Within HSE06 on r2SCAN+rVV10 geometries, a free-standing (101) film of 8 cation layers cut from polar orthorhombic (Pca21) ZrO2 (polar axis c, with 1 × (OH⁻ added on the positive face and H⁺ added on the negative face) per 37 Å² cell) (remark: not checked against measurements; the bare film is only metastable; sensitive to the arrangement of H) is found to have an ionisation energy minus that of the adsorbate-free film (taken from the bulk valence band edge, mean of both sides) of -0.61 eV.
N_P at the B core of the 30° Shockley partial dislocation in BP in F-43m, No. 216 (Burgers vector 1/6⟨112⟩, line along ⟨110⟩, glide plane (111), core structure: glide set, with its core atoms paired along the line, one defect per 12.8 Å of line) was studied in r2SCAN (remark: this method missed its lab check in Si), where its dislocation binding energy of the defect with charge 0, positive if attractive equals 0.62 eV.
Within r2SCAN + one-dimensional multiphonon theory with HSE06 coupling, N on O's site in HfZrO4 in Pc (on the O site with 2 Hf + 1 Zr neighbours at a mean 2.11 Å, net spin 1 μB at charge +2 and 0 μB at charge +1, in a metastable form at charge +2) (remark: the host also self-traps holes; other routes probably dominate; such values missed their lab check badly, and real capture can be far faster) is found to have a direct nonradiative multiphonon hole capture cross section at room temperature, initial charge state +1 of 1.1e-18 cm².
Within r2SCAN with semicore states, a Zn atom (bonded to 4 O at 1.95 to 2.02 Å) in a-In-Zn-O (cation ratio In:Zn = 1:5) (defect-free, melt-quenched sample 3) (remark: such values missed their lab check; a learned potential made the glass) is found to have a ⁶⁷Zn quadrupole coupling constant (C_Q) of 12.5 MHz.